Calculated properties

Q: What does r²SCAN give for Nb3GaC2 [P63/mmc]?
A: The ΔH_f is -0.69 eV atom⁻¹.

Task: estimate the mTASK result for potassium metatantalate (KTaO3) [Pm-3m] (remark: doubtful).
Answer: directionally averaged hole effective mass (harmonic mean) 1.499 m_0

Q: What does MACE-MPA-0 (machine-learned potential) give for YSn3 [I4/mmm]?
A: The atomic volume is 26.9 Å³ per atom.

Task: estimate the r²SCAN+D3(BJ)-ATM result for sodium monoxide (Na2O) [Fd-3m] ((111)-plane biaxial strain: +2%).
Answer: ΔE vs. the undeformed cell 2.002 meV atom⁻¹ and half-trace of the in-plane stress tensor (compression negative) 0.405 GPa

Task: estimate the GGA-PBEsol result for BaPb2GaO4F [I4/mcm].
Answer: calculated E_g 1.94 eV

Q: What does r²SCAN+rVV10 give for Mg2CdGeS4 [Cm] ((001)-plane biaxial strain: +1%)?
A: The d_max from Ge to its first coordination shell is 2.917 Å and the ε_⊥ (normal to the (001) plane) is -0.588 %.

Task: estimate the HSE result for Ti2Fe3Al [P4/mmm].
Answer: calculated E_g 0.00 eV

Q: What does GGA-PBEsol give for Sr2YBiO2Te3 [Cm] ((001)-plane biaxial strain: +2.4%)?
A: The ΔE vs. the undeformed cell is 6.695 meV atom⁻¹ and the half-trace of the in-plane stress tensor (compression negative) is 1.605 GPa.

Task: estimate the RS-DDH result for GeS2 [I-42d].
Answer: calculated E_g^dir 4.186 eV

Task: estimate the TM result for MnFeCoPt [I-4m2] (remark: not the ground state).
Answer: calculated E_g 0.00 eV

Task: estimate the HSE06+D3 result for Sb4TeSe3I4 [P3m1].
Answer: atomic volume 34.2 Å³ per atom

Q: What does PET-MAD-S 1.6 (machine-learned potential) give for Ir2AgCu3Al2 [R3m] ((0001)-plane biaxial strain: +2%)?
A: The ΔE vs. the undeformed cell is 11.45 meV atom⁻¹ and the half-trace of the in-plane stress tensor (compression negative) is 6.725 GPa.

Task: estimate the PET-OMat-S (machine-learned potential) result for Co2Pd2Mn [I4mm].
Answer: shear modulus (VRH average) 60.21 GPa, modulus of elasticity (Hill average) 160.2 GPa, elastic stiffness c11 242.8 GPa, elastic stiffness c12 73.31 GPa, elastic stiffness c13 147.2 GPa and elastic stiffness c33 207.1 GPa

Q: What does evGW0@r²SCAN give for Ge4SeTe3 [Pm] ([100] axis strained uniaxially by -0.8%)?
A: The calculated E_g^dir is 0.410 eV.

Task: estimate the rev-vdW-DF2 result for HfZrSe4 [P2/m] (constrained to the ZrTiSe4 lattice).
Answer: electronic DOS in a window of about ±0.2 eV centered on the Fermi energy 0.108 states/eV per atom

Task: estimate the r²SCAN result for vanadium-gallium (V3Ga) [P63/mmc].
Answer: atomic volume 13.6 Å³ per atom

Q: What does PBEsol+SOC give for tetracobalt nitride (Co4N) [Pm-3m] ((001)-plane biaxial strain: +1.5%)?
A: The net magnetic moment μ is 1.25 μB/atom.

Q: What does MN15-L give for CaB2F8 [P-3m1]?
A: The calculated E_g is 7.96 eV.

Task: estimate the HSE result for LaAgIn5 [P4/mmm].
Answer: electronic DOS in a window of about ±0.2 eV centered on the Fermi energy 0.344 states/eV per atom, shear modulus (VRH average) 22.45 GPa, modulus of elasticity (Hill average) 59.06 GPa, elastic stiffness c11 92.94 GPa, elastic stiffness c12 22.66 GPa and elastic stiffness c13 40.05 GPa

Task: estimate the r²SCAN result for InFeIr2 [Fm-3m].
Answer: net magnetic moment μ 1.17 μB/atom

Task: estimate the HSE result for ScNiZnAl [F-43m].
Answer: bulk modulus 113 GPa

Task: estimate the DFT-LDA result for AgNi2Sn4 [R-3m].
Answer: ΔH_f -0.13 eV atom⁻¹

Task: estimate the GGA-PBEsol result for Au2AsPSe8 [P-4].
Answer: calculated E_g 0.00 eV

Task: estimate the r²SCAN+D3(BJ)-ATM result for La4Tl2O [I4/mmm].
Answer: atomic volume 29.7 Å³ per atom